glassy Ge0.05Se0.81S0.14; r²SCAN (remark: a learned potential made the glass); static dielectric constant 8.200
glassy Si0.52Ca0.29P0.11B0.08O1.72; r²SCAN (remark: a learned potential made the glass); static dielectric constant 6.700
glassy Si0.61La0.39O1.8; r²SCAN (remark: a learned potential made the glass); static dielectric constant 11.900
glassy Si0.36Te0.31Se0.33; r²SCAN (remark: a learned potential made the glass); static dielectric constant 7.971
glassy In0.1Ge0.28Te0.34S0.28; r²SCAN (remark: a learned potential made the glass); static dielectric constant 18.492
glassy Ge0.15As0.3Sb0.13Te0.42; r²SCAN (remark: a learned potential made the glass); static dielectric constant 28.781
glassy Ge0.25Si0.25Te0.28Se0.22; r²SCAN (remark: a learned potential made the glass); static dielectric constant 13.111
glassy silicon aluminum zirconium yttrium oxynitride (Al/(Si+Al+Zr+Y) = 0.13, Zr/(Si+Al+Zr+Y) = 0.09, Y/(Si+Al+Zr+Y) = 0.08, N/(N+O) = 0.38); r²SCAN (remark: a learned potential made the glass); static dielectric constant 9.279
glassy boron-carbon-nitrogen-hydrogen (55 at.% B, 6 at.% C, 16 at.% N and 23 at.% H, density 2.103 g/cm³); r²SCAN (remark: a learned potential made the glass); static dielectric constant 8.141
amorphous ZrHfSiTiOx (Zr:Hf:Si:Ti = 55:19:16:10); r²SCAN (remark: a learned potential made the glass); static dielectric constant 18.594
glassy Ta0.66Nb0.2Si0.07Zr0.07O2.43; r²SCAN (remark: a learned potential made the glass); static dielectric constant 17.261
glassy Hf0.67Ti0.33O2; r²SCAN (remark: a learned potential made the glass); static dielectric constant 22.255
amorphous Ta74Sr21Hf5 oxide; r²SCAN (remark: a learned potential made the glass); static dielectric constant 17.562
glassy Hf0.4Al0.31Ta0.29O1.99; r²SCAN (remark: a learned potential made the glass); static dielectric constant 15.571
amorphous Ge47Se28Te25; r²SCAN (remark: a learned potential made the glass); static dielectric constant 23.199
amorphous Ti62Ta38 oxide; r²SCAN (remark: a learned potential made the glass); static dielectric constant 26.311